C11b MoSi2(0 0 1), 7.8 Å slab / GGA-PBEsol / average nearest-neighbor distance 2.524 Å / vertical distance between the film's topmost and bottommost nuclei 6.269 Å / shortest interatomic distance d_min 2.508 Å
ScAlN2 (P4/mmm) / HSEsol / calculated minimum direct energy gap 1.734 eV
CsCl-type CsI (Pm-3m) / GGA-PBE / calculated minimum direct energy gap 3.784 eV [experimental value: band gap 6.0 eV (approximate, undoped)]
WAsBr (Pm) / rev-vdW-DF2 / electronic density of states near the Fermi level (within about 0.4 eV) 0.457 states/eV per atom